KAgPbSe2 [P2/c]; BEEF-vdW; harmonic average of the effective mass of holes over crystal directions 0.844 mₑ
MgCu2GeSe4 [I-42m]; r2SCAN; harmonic average of the effective mass of holes over crystal directions 0.254 mₑ
ordered In0.125Al0.875As [Pmm2]; PBEsol; harmonic average of the effective mass of holes over crystal directions 0.227 mₑ
InGa7Se5S3 [P3m1]; GLLB-SC; harmonic average of the effective mass of holes over crystal directions 0.511 mₑ
Al3SbO7 [R3m], on the lattice of Al3PO7; rSCAN; harmonic average of the effective mass of holes over crystal directions 2.015 mₑ
MgCN2 [R-3m], -0.5% biaxial strain in the (11-20) plane; SCAN+rVV10; harmonic average of the effective mass of holes over crystal directions 1.170 mₑ
C12H12N2Te2 [P-1], at 2 GPa; r2SCAN; harmonic average of the effective mass of holes over crystal directions 0.951 mₑ
ordered In0.5Al0.5Sb [R3m], +2% biaxial strain in the (0001) plane; PBEsol (remark: doubtful: the gap is so narrow that the bands may be inverted); harmonic average of the effective mass of holes over crystal directions 0.267 mₑ
C2H6Cd [P2_1/c]; MS2 (remark: doubtful); harmonic average of the effective mass of holes over crystal directions 1.666 mₑ
ordered Mg0.375Hg0.625S [R3m]; r2SCAN; harmonic average of the effective mass of holes over crystal directions 0.375 mₑ
C8H6O4S2W [P-1], at 3 GPa; rev-vdW-DF2; harmonic average of the effective mass of holes over crystal directions 3.483 mₑ
C22H18N4O6S2 [P2_1/c], +1.5% uniaxial strain along [100]; LDA; harmonic average of the effective mass of holes over crystal directions 5.438 mₑ
Y2C3N6 [C2/m], +1.2% biaxial strain in the (001) plane; r2SCAN (remark: doubtful); harmonic average of the effective mass of holes over crystal directions 1.559 mₑ
IrYF6 [R-3]; r2SCAN (remark: doubtful: it relaxed to a cell whose proportions differ from the given one's by over 8%); harmonic average of the effective mass of holes over crystal directions 4.274 mₑ; modulus of rigidity (Hill average) 15.89 GPa; VRH-averaged elastic modulus E 38.09 GPa; c11 33.10 GPa; c12 3.04 GPa
Rb2CaMgSb2 [P-4m2], +1% uniaxial strain along [001], other dimensions held; r2SCAN (remark: doubtful); harmonic average of the effective mass of holes over crystal directions 0.884 mₑ
Na2TlAsO4 [I-42m]; BLYP (remark: doubtful); harmonic average of the effective mass of holes over crystal directions 1.157 mₑ
BeHgZn2S3Se [Cm]; r2SCAN+rVV10; harmonic average of the effective mass of holes over crystal directions 0.434 mₑ
Cs2LiNF6 [Fm-3m], at 9 GPa; LDA; harmonic average of the effective mass of holes over crystal directions 3.937 mₑ
Ba3SrGe2O6 [P-3m1], -2% biaxial strain in the (10-10) plane; rev-vdW-DF2; harmonic average of the effective mass of holes over crystal directions 1.052 mₑ
palmierite-type Ba3V2O8; PBEsol (remark: doubtful); harmonic average of the effective mass of holes over crystal directions 2.074 mₑ
C10H2Br2O2S2 [C2/c]; vdW-DF3-opt2; harmonic average of the effective mass of holes over crystal directions 1.887 mₑ
C7H8N2O2 [P-1]; LDA; harmonic average of the effective mass of holes over crystal directions 2.307 mₑ
HgSnSeTe [P6_3mc]; r2SCAN+rVV10; harmonic average of the effective mass of holes over crystal directions 0.313 mₑ
Si2CN4 [Aea2], +0.5% uniaxial strain along [010]; PBEsol (remark: doubtful); harmonic average of the effective mass of holes over crystal directions 2.138 mₑ